compound & space group & functional & result \\
\hline
Sc$_5$C & R$\bar{3}$m, #166 & PET-OMAD-S (machine-learned potential) & G$_{Hill}$ 31.15 GPa; E$_{VRH}$ 79.20 GPa; C$_{11}$ 121.8 GPa; C$_{12}$ 38.90 GPa; C$_{13}$ 26.07 GPa; C$_{33}$ 98.96 GPa \\
NbV$_5$Sn$_2$ & P$\bar{4}$m2, #115 & PET-OMat-S (machine-learned potential) & G$_{Hill}$ 39.08 GPa; E$_{VRH}$ 107.4 GPa; C$_{11}$ 212.8 GPa; C$_{12}$ 89.48 GPa; C$_{13}$ 110.5 GPa; C$_{33}$ 238.6 GPa \\
LiSr2NTe & P4/mmm & SevenNet-l3i5 (machine-learned potential) & G$_{Hill}$ 29.08 GPa; E$_{VRH}$ 72.45 GPa; C$_{11}$ 83.38 GPa; C$_{12}$ 33.92 GPa; C$_{13}$ 27.55 GPa; C$_{33}$ 82.62 GPa \\
BaAg$_2$Zn & R$\bar{3}$m, #166 & MACE-MPA-0 (machine-learned potential) & G$_{Hill}$ 14.48 GPa; E$_{VRH}$ 37.59 GPa; C$_{11}$ 65.86 GPa; C$_{12}$ 29.78 GPa; C$_{13}$ 14.55 GPa; C$_{33}$ 41.97 GPa \\
CaYLiS$_3$ & C2/m, #12 & SevenNet-l3i5 (machine-learned potential) & G$_{Hill}$ 30.61 GPa; E$_{VRH}$ 78.36 GPa; Poisson's ratio ν$_H$ in the Hill approximation 0.280; longitudinal wave speed c$_L$ in a polycrystal 5.784 km s⁻¹; v$_t$ (polycrystal) 3.196 km s⁻¹; Θ$_D$ (elastic) 381.7 K \\
Ba$_2$AlTaO$_6$ & Fm$\bar{3}$m, #225 & DFT (PBEsol) & G$_{Hill}$ 104.6 GPa; E$_{VRH}$ 261.8 GPa; C$_{11}$ 274.9 GPa; C$_{12}$ 126.0 GPa; C$_{44}$ 131.3 GPa \\
Sr$_2$Mn$_2$OTe$_2$F$_2$ & I4/mmm, #139 & SevenNet-l3i5 (machine-learned potential) & G$_{Hill}$ 29.79 GPa; E$_{VRH}$ 76.86 GPa; Poisson's ratio ν$_H$ in the Hill approximation 0.290; longitudinal wave speed c$_L$ in a polycrystal 4.359 km s⁻¹; v$_t$ (polycrystal) 2.369 km s⁻¹; Θ$_D$ (elastic) 286.8 K \\
CrCoPd$_2$ & P4/mmm, #123 & MACE-MPA-0 (machine-learned potential) & G$_{Hill}$ 89.47 GPa; E$_{VRH}$ 227.0 GPa; C$_{11}$ 225.7 GPa; C$_{12}$ 104.1 GPa; C$_{13}$ 133.5 GPa; C$_{33}$ 310.5 GPa \\